trigonal TmCrTeO₆ [P3̄1c]; r2SCAN+U; density: 6.87 g cm⁻³; decomposition energy (negative if stable): -9 meV per atom
Be6C2N [I4/mmm]; DFT-r2SCAN; density: 2.52 g cm⁻³; decomposition energy (negative if stable): 347 meV per atom; crystal binding energy relative to isolated atoms: 4.94 eV per atom; DOS(E_F): 0.09 per eV per atom